Simulation summary

| Formula | Space group | Case | Theory | Theoretical Eg^dir [eV] |
|---|---|---|---|---|
| LaRhTe | F-43m | cell parameters taken from ScRhTe | HSE | 1.581 |
| TiSiC2 | Pmc21 | - | r²SCAN | 0.879 |